{"formula": "a shorted capacitor of wurtzite Al0.67Sc0.33N (0001) on Pt(111) and under Nb-ended NbN(111)", "case": "8 cation planes thick, ordered alloy with zigzag chains of the rarer cation, fcc Pt and rock-salt NbN strained to fit the film, abrupt single-domain model, polarized toward the top interface, at the interface that the polarization points away from", "xc": "r2SCAN+rVV10", "remark": "not checked against measurements; the top electrode is strained by up to 5.0%", "number of contacts per unit area between film N and electrode Pt atoms [per nm²]": 10.9, "shortest N(film)–Pt(electrode) distance [Å]": 2.10, "mean interfacial bond length between film N and electrode Pt [Å]": 2.15, "number of contacts per unit area between film Sc and electrode Pt atoms [per nm²]": 14.5, "shortest Sc(film)–Pt(electrode) distance [Å]": 2.63, "mean interfacial bond length between film Sc and electrode Pt [Å]": 3.29}